{"compound": "two parallel MoSi2N4 layers sliding from AbBcBbA BcCaCcB to AbBcBbA CaAbAaC registry", "system": "P⊥ = 8 GPa, sites bottom → top, anions uppercase", "method": "HSE06-D3(BJ) on r²SCAN+rVV10 geometries", "remark": "not checked against measurements", "change in the electrostatic potential step (vacuum above minus below) [mV]": -659.5, "switchable 2D polarization (half the magnitude of the change in the vertical dipole per area) [pC/m]": 2.920}